r2SCAN predicts that an ordered Hf0.8Ti0.2C(001) slab (I4/m) (outermost layer Hf4TiC5, subsurface Hf4TiC5) has an outer atoms move out from slab middle (Hf) of -0.06 Å, an outer atoms move out from slab middle (Ti) of -0.18 Å and an outer atoms move out from slab middle (C) of -0.01 Å.